Calculated properties

With DD-PBE0, we obtain for C2HgN2Se2 in C2/m a computed band gap of 3.7 eV. Measurements on PdS (P42/m) find a band gap of 1.6 eV (approximate, n-type). Calculations on vysotskite (PdS) in P42/m ([100] axis strained uniaxially by +2.4%) with HSE06 yield a computed band gap of 0.8 eV. With r2SCAN, we obtain for CoPdAs in Pnma a computed band gap of 0.0 eV. Calculations on NaBaCoH6 in F-43m with LC-ωPBE yield a computed band gap of 9.7 eV. With r2SCAN, we obtain for TaNbW2Si4C8 in Cm a computed band gap of 0.0 eV. Calculations on TaCo2Al in Fm-3m with HSE06 yield a computed band gap of 0.0 eV. With DD-r²SCANH, we obtain for SiH3F in P21/c a computed band gap of 10.5 eV. Calculations on K2MnGeF6 in R-3 (spin-parallel state) with LDA yield a computed band gap of 1.7 eV. With r2SCAN, we obtain for UIr6Ge6 in P6/mmm (remark: not the ground state) a computed band gap of 0.0 eV. Calculations on RbMgAuTe2 in I-4m2 (constrained to the RbMgAgTe2 lattice) with HSE06 yield a computed band gap of 1.6 eV. Calculations on Co4In3Sn3 in P2/c with HISS yield a computed band gap of 0.0 eV. With HSE06, we obtain for PbGe2SSe2 in Imm2 (P = 2 GPa) a computed band gap of 0.5 eV.